{"compound": "niobium(IV) oxide", "space_group": "#88", "system": "(101)-oriented surface, terminated by 2 O, with 2 O and Nb beneath, from the bulk band edges", "method": "r2SCAN meta-GGA", "E_vac − E_VBM [eV]": 4.53}
{"compound": "baddeleyite titanium(IV) oxide", "system": "oxygen vacancy, Wyckoff 4e, x = 0.44, y = 0.18, z = 0.65", "method": "r2SCAN with HSE06 band edges", "remark": "further charges may be stable", "PL FWHM (300 K, hole capture, initial charge +1) [eV]": 0.42}
{"compound": "Ag2Ga2Se3S", "space_group": "#5", "system": "(110)-oriented surface, Ag-terminated, with Se beneath, from the bulk band edges", "method": "r2SCAN meta-GGA", "E_vac − E_VBM [eV]": 5.56}
{"compound": "AgAlSiSe4", "space_group": "#82", "system": "hydrogen at an interstitial site, under the most favorable growth conditions for the defect", "method": "r2SCAN+rVV10 with HSE06 band edges", "defect formation energy at the valence band maximum (q = +1) [eV]": 0.47, "defect formation energy at the valence band maximum (q = 0) [eV]": 2.59, "defect formation energy at the valence band maximum (q = -1) [eV]": 3.42, "defect formation energy at the valence band maximum (q = -2) [eV]": 6.85, "defect formation energy at the valence band maximum (q = -3) [eV]": 10.28}